Calculated properties

Formula, Symmetry, Method, Remark, Spin polarization P close to the Fermi level [%]
monoclinic CrPt₄Cu₃ intermetallic, #12, AM05, "doubtful: the average over energy may be far from the value at the Fermi level itself, and can even change the other way", 29.86